Computed values

At the PBE+D3(BJ) level, WVS3Se (P3m1, No. 156) ((0001) biaxial strain, ε = -0.8%) shows a calculated band gap of 0.0 eV.
According to PBEsol, YbMn2Sb2 (P-3m1, No. 164) ((0001) biaxial strain, ε = -3%) has a strain normal to the (0001) plane of 3.015 %.
At the PBEsol level, rutile SnO2 (P42/mnm, No. 136) (sheared by +1.2% between the [001] and [100] axes) shows a lowest optical phonon at the zone centre (negative if imaginary) of 102.6 cm⁻¹.
At the PBEsol level, In3Al5N8 (P3m1, No. 156) (ε_[0001] = +3%, uniaxial) shows a mean transverse strain of -0.695 %.